Simulation summary

crystal & space group & functional & calculated band-gap energy [eV] \\
\hline
Sc$_{2}$MoGa$_{5}$ & I4mm & r²SCAN+rVV10 & 0.00 \\